Computed values

lanthanum aluminum silicide (La$_2$AlSi$_2$) (space group Immm), on the lattice of Sc2AlSi2 by MACE-MPA-0 (machine-learned potential) -> bulk modulus 220 GPa
Nb$_4$Ru$_2$CoCu intermetallic (space group Amm2) by PET-OMat-S (machine-learned potential) -> bulk modulus 196 GPa
CuAl$_2$PSe$_2$ (space group I$\bar{4}$m2) by PET-MAD-S 1.6+D3(BJ) (machine-learned potential) -> bulk modulus 74 GPa
titanium indium chloride (TiInCl$_6$) (space group R$\bar{3}$) by LDA -> bulk modulus 40 GPa
half-Heusler HfNiSn (space group F-43m) by BLYP -> bulk modulus 125 GPa
Ta$_3$W$_2$Mo intermetallic (space group Cmmm) by EAM (force field) -> bulk modulus 233 GPa
Cu$_5$Ni$_3$ intermetallic (space group Cmmm) by EAM (force field) -> bulk modulus 129 GPa
Sn3PtS7Te (space group R3m) by GGA-PBEsol -> bulk modulus 41 GPa
MnCo$_4$Pd$_4$ intermetallic (space group I4/mmm) by MACE-MPA-0 (machine-learned potential) -> bulk modulus 166 GPa
Mg5STe4 (space group Imm2) by PET-OMat-S+D3(BJ) (machine-learned potential) -> bulk modulus 40 GPa
rhodium gold germanide (Rh$_2$AuGe) (space group Fm$\bar{3}$m), on the lattice of Rh2CuGe by GGA-PBEsol -> bulk modulus 394 GPa
AlB6As7 (space group R3) by GFN1-xTB (tight binding) -> bulk modulus 137 GPa